Computed values

When B on Ga's site next to P on N's site in wurtzite GaN (P63mc) (charge 0, Cs symmetry, local vibrational mode: the 4th highest of 7, mostly of atoms other than the defect's B, in a phonon gap) is calculated with r²SCAN, the share of the mode's kinetic energy (on a nearby Ga, the lower in share of 2 such) is 0.03.